La2ZnPtO6 (P21/c) by r2SCAN → rate of change of band-gap energy with temperature at 300 K -0.64 meV/K, zero-point motion correction to the bandgap -374 meV, band gap renormalization at 300 K -471 meV, band gap shift ΔE_g at 300 K relative to 0 K -97 meV, directionally averaged high-frequency permittivity 5.80
BaNb2Xe5F22 (Fmmm) by r2SCAN → ε_s 6.4